First-principles data

Sc$_4$ZnC$_2$Bi (space group P$\bar{6}$m2), W atom occupying a Sc lattice site (site 2 of 2), 1 in 16
functional: PET-MAD-S 1.6 (machine-learned potential)
substitution energy: 0.50 eV

Y4Sb3 (space group I-43d), In substituting for Sb, 1 in 12
functional: PET-OMAD-S (machine-learned potential)
substitution energy: 1.34 eV

ordered Sc$_{0.25}$In$_{0.5}$Al$_{0.25}$N (space group R3m), Ge atom occupying an Al lattice site, 1 in 4
functional: optB88-vdW
remark: doubtful: it includes the strain energy of another functional's geometry
substitution energy: 3.85 eV

ordered Mg$_{0.25}$Hg$_{0.75}$Se$_{0.25}$Te$_{0.75}$ (space group R3m), As atom occupying a Te lattice site (next to 1 Hg and 3 Mg), 1 in 12
functional: MACE-MPA-0 (machine-learned potential)
substitution energy: 1.05 eV

Ag$_3$SiF$_7$ (space group Cm), Au atom occupying an Ag lattice site (3-fold site), 1 in 9
functional: GGA-PBEsol
substitution energy: 1.11 eV

V$_2$GaC (space group P6$_3$/mmc), Br atom occupying a C lattice site, 1 in 8
functional: GGA-PBEsol
substitution energy: 5.44 eV

MgCu$_2$SnTe$_4$ (space group P$\bar{4}$2m), I atom occupying a Te lattice site, 1 in 16
functional: PET-OMAD-S (machine-learned potential)
substitution energy: -0.11 eV

Hf$_3$Si$_2$ (space group P4/mbm), Li atom occupying a Si lattice site, 1 in 12
functional: GGA-PBEsol
substitution energy: 3.14 eV